DFT results

## TeO3 (tellurium(VI) oxide) [R32, no. 155]
r²SCAN+rVV10, without spin-orbit coupling, over all directions results
CBM effective mass: 0.36 m0